Simulation summary

Calculations on 5-atom Sn cluster on α-cristobalite SiO2(101) with 4.9 F per 100 Å² (lowest-energy structure found, unreacted with the surface) with rev-vdW-DF2 (remark: the same calculation in r2SCAN+rVV10 missed its lab check; the program warned about an electronic state) yield a binding energy per atom against free atoms (positive if bound) of 2.55 eV.